Simulation summary

BaHg (space group Pm-3m) by DFT-r2SCAN (remark: without LO-TO splitting) => highest Γ-point phonon frequency 72 cm-1
Ti4W2CN (space group P-3m1) by SevenNet-0 (machine-learned potential) (remark: without LO-TO splitting) => highest Γ-point phonon frequency 534 cm-1
TiSSe, sheet by DFT (LDA) => electronic DOS g(E_F) 0.350 states/eV per atom
ordered Mg0.5Zn0.5Ga2O4 (space group F-43m) by MACE-MPA-0 (machine-learned potential) => frequency of the lowest Γ-point optical mode (negative values denote imaginary frequencies) 121.2 cm-1